Simulation summary

Task: estimate the HSE06 on r²SCAN geometries result for an O atom (bonded to 2 In and 1 Ga; 3.30 Å from the defect) at interstitial H (charge +1; as a hydroxyl; nearest metals Zn at 2.4 Å, Zn at 2.5 Å, Ga at 2.6 Å, In at 2.8 Å and Zn at 2.8 Å) in amorphous InGaZnO₄ generated with a cooling rate of 270 K/ps (remark: such values missed their lab check; a learned potential made the glass; includes a lasting rearrangement of the glass).
Answer: C_Q(¹⁷O) 5.18 MHz